DFT results

| compound | space group | theory | electron effective mass [m₀] |
|---|---|---|---|
| C<sub>11</sub>H<sub>18</sub>O<sub>3</sub>S<sub>2</sub> | P2<sub>1</sub> | r2SCAN+rVV10 | 1.90 |